Simulation summary

* (001)-oriented cubic WAl12 surface (Im-3), 11.3 Å thick layer: PBE (remark: doubtful: it includes the strain energy of another functional's geometry) surface energy γ 1.20 J/m^2
* (110)-oriented rock-salt scandium nitride surface (Fm-3m), 8.0 Å thick layer: PBE surface energy γ 2.78 J/m^2
* orthorhombic Sb2Te3 (antimony telluride) (Immm), (010) slab, 6.2 Å thick layer: PBEsol surface energy γ 0.24 J/m^2
* (11-20)-oriented trigonal Ga2NAs surface (P3m1), 3.6 Å thick layer: PBE surface energy γ 0.02 J/m^2
* (11-20)-oriented rhombohedral CuAl surface (R-3m), 8.2 Å thick layer: WC (remark: doubtful: it includes the strain energy of another functional's geometry) surface energy γ 1.33 J/m^2
* (10-10)-oriented trigonal TiTaN2 surface (P-3m1), 5.1 Å thick layer: r2SCAN+SOC (remark: doubtful: it includes the strain energy of another functional's geometry) surface energy γ 1.99 J/m^2
* (001)-oriented trirutile magnesium tantalate surface, 4.6 Å thick layer: PBE (remark: doubtful: it includes the strain energy of another functional's geometry) surface energy γ 2.49 J/m^2
* monoclinic In2O3 (indium oxide) (C2/m), (001) slab, 19.8 Å thick layer: MACE-MPA-0 (machine-learned potential) surface energy γ 0.77 J/m^2
* ThCd3 (P63/mmc), (0001) surface, 4.9 Å film: r2SCAN surface energy γ 0.96 J/m^2
* stishovite (silica), (100) slab, 6.3 Å thick layer: SevenNet-0 (machine-learned potential) surface energy γ 1.07 J/m^2 [lab value: SiO2 (amorphous): mean surface energy = 0.259 J/m² (296 K, heat of solution)]
* (001)-oriented tetragonal LaNiBN surface (P4/nmm), 22.4 Å thick layer: PET-OMat-S (machine-learned potential) surface energy γ 0.74 J/m^2
* (010)-oriented orthorhombic PtPd5Si3 surface (Amm2), 16.7 Å thick layer: r2SCAN surface energy γ 1.55 J/m^2